Calculated properties

- Na2AgNbO4 (I-42m): HSE06 hybrid DFT formation energy per atom -1.96 eV per atom
- cubic Zr4AlN3 (Pm-3m, cubic): SCAN DOS within ~0.2 eV of EF 0.352 states/eV per atom
- tetragonal Pt5SnP (P4/mmm, tetragonal): r2SCAN meta-GGA (remark: without LO-TO splitting) top zone-centre optical mode 346 cm⁻¹
- triclinic Cs2Sb2OTe3 (P1, triclinic): MS0 me* 1.17 m_0
- orthorhombic CdBeSSe (Pmn2_1, orthorhombic), (001) biaxial strain, ε = +0.8%: DFT (PBEsol) energy relative to the unstrained structure 1.093 meV atom⁻¹, mean in-plane stress σ∥ (positive = tensile) 1.066 GPa
- chalcopyrite ZnGeAs2, -3% [100] uniaxial strain: r2SCAN meta-GGA frequency of the lowest Γ-point optical mode (negative values denote imaginary frequencies) 73.53 cm⁻¹
- trigonal BaIrPdO6 (P312, trigonal): r2SCAN meta-GGA formation energy per atom -1.25 eV per atom
- rhombohedral InGeSbSe4 (R3m, rhombohedral), shear strain of +4.5% between the [11-20] and [0001] directions: r2SCAN+rVV10 frequency of the lowest Γ-point optical mode (negative values denote imaginary frequencies) 30.61 cm⁻¹